DFT results

Calculations on PdPt4Ru [P4/mmm] with DFT-r2SCAN yield an atomic volume of 14.9 Å³ per atom.
Calculations on Cl8Sn3 [P21/c] with rVV10 yield an atomic volume of 27.4 Å³ per atom.
Calculations on an ultrathin sheet of GeI2La2 [R-3m] (2 monolayers) with r²SCAN+D3(BJ) yield an average electron effective mass of 0.31 m0.
With DFT-r2SCAN, we obtain for Zn(Ni) in CoNiRu [I4mm] (1-in-9 replacement) a DOS within ~0.4 eV of E_F of 1.121 states/eV per atom, a degree of spin polarisation around E_F of -19.51 %, a net spin magnetization integrated over the cell of 28.17 μB and a maximum site-projected spin moment of 1.998 μB.
Calculations on NiSeSi(010) [Pca21] (film 11.4 angstroms in thickness) with HISS (remark: doubtful: it includes the strain energy of another functional's geometry) yield a surface energy γ of 0.60 J/m².
With optB86b-vdW, we obtain for Cu2GaLa2(101) [P4/mbm] (film 5.2 angstroms in thickness) (remark: doubtful: it includes the strain energy of another functional's geometry) a surface energy γ of 1.14 J/m².
Calculations on Hf(Sc) (site 2 of 2) in O6Sc2TiV [R3] (Hf doping level: 25%) with DFT-r2SCAN (remark: not the ground state) yield a lattice constant a of 5.230 Å, a c-axis lattice parameter of 14.14 Å, an average of the 6 shortest interatomic distances from the doping site of 2.102 Å and a change in cell volume per atom of 1.863 %.
Calculations on ordered In0.2Ga0.8As0.8Sb0.2(010) [Cm] (film 8.2 angstroms in thickness) with DFT-HSE06 yield an E_vac − E_VBM of 5.24 eV.
With DFT-HSE06, we obtain for Cu(i)^{×} in Al4AsIn3Sb6 [R3m] (42-atom supercell, referenced to the pure elements) (remark: doubtful: it includes the strain energy of another functional's geometry) a defect formation enthalpy ΔH_f of 1.69 eV.
Calculations on Cd(Pd) in CoPdV2 [P4/mmm] (1-in-8 replacement) with r²SCAN+SOC (remark: doubtful: it includes the strain energy of another functional's geometry) yield an energy of substitution of 1.17 eV.
With DFT-HSE06, we obtain for C(i)^{×} in Au2BiCu2Sn3 [P3m1] (32-atom supercell, referenced to the pure elements) (remark: doubtful: it includes the strain energy of another functional's geometry) a defect formation enthalpy ΔH_f of 4.16 eV.
Calculations on Cu(W)^{×} (12-fold site) in Al4CuRuW2 [Pmm2] (simulation box of 32 atoms) with DFT-r2SCAN yield a DOS within ~0.4 eV of E_F of 0.467 states/eV per atom.
Calculations on antiperovskite Ba3OSn with DFT-r2SCAN yield a computed band gap of 0.00 eV.
Calculations on Li substituting for Al in purple plague (AuAl2) [Fm-3m] (1 in 32) with DFT-r2SCAN yield a lattice constant a of 6.012 Å, an average of the 4 shortest interatomic distances from the doping site of 2.656 Å and a change in cell volume per atom of 0.077 %.
Calculations on Si(Ge) in Ge2Rh3 [P-3m1] (1-in-12 replacement) with N12 (remark: doubtful: it includes the strain energy of another functional's geometry) yield an energy of substitution of -0.75 eV.
With mBEEF, we obtain for Pb substituting for In (site 3 of 4) in In4NP2As [P1] (1 in 16) (remark: doubtful: the moment doesn't fit the electron count, so bands are partly filled on this k-mesh) a net spin magnetization integrated over the cell of 0.851 μB and a maximum site-projected spin moment of 0.161 μB.
With DFT-PBEsol, we obtain for NiTiZr2 [P4mm] a DOS within ~0.2 eV of E_F of 0.985 states/eV per atom and a mean magnitude of the group velocity on the Fermi surface of 2.551 10⁵ m/s.
With DFT-HSE06, we obtain for CuHfMgZn(110) [F-43m] (film 6.7 angstroms in thickness) a work function Φ of 4.32 eV.
Calculations on MoSi2-type AlCr2 with TASK yield a DOS within ~0.4 eV of E_F of 0.693 states/eV per atom.
With DFT-PBEsol, we obtain for Ag(Pd) (next to 8 Pd and 4 Ti) in Pd6ScTi [P4/mmm] (1-in-24 replacement) (remark: doubtful) a DOS within ~0.4 eV of E_F of 0.469 states/eV per atom.
Calculations on MoO8VW2(010) [Cmmm] (film 6.8 angstroms in thickness) with DFT-r2SCAN (remark: doubtful) yield a work function Φ of 5.57 eV.
Calculations on CGe3Sn4 [Cm] with DFT-r2SCAN (remark: doubtful: the cell and its end members may not have kept one structure) yield an energy of mixing ΔE_mix (reference states: SnGe and SnC, both in space group C2/m) of 117.3 meV per atom.
With DFT-r2SCAN, we obtain for NbCu2 [P63/mmc] a DOS within ~0.4 eV of E_F of 1.049 states/eV per atom.
Calculations on a neutral Y vacancy (site 2 of 2) in Y6As5S [C2/m] (36-atom cell, from the pure elements) with DFT-PBEsol yield a defect formation enthalpy ΔH_f of 5.07 eV.